First-principles data

| Compound | System | Method | Remark | Heat of solution relative to bulk Ga [eV] |
|---|---|---|---|---|
| interstitially incorporated Ga in amorphous W4N | relaxed from the largest voids, mean over sites | RPBE on r2SCAN geometries | not checked against measurements; a learned potential made the glass; the glass settled further at some sites | 0.83 |